gas-phase dissociation Y(iPr)Cl2 → Y(iPr)Cl + Cl | B2GP-PLYP-D3(BJ)//ωB97X-D3(BJ) (remark: not checked against measurements) | BDE(0 K) 5.38 eV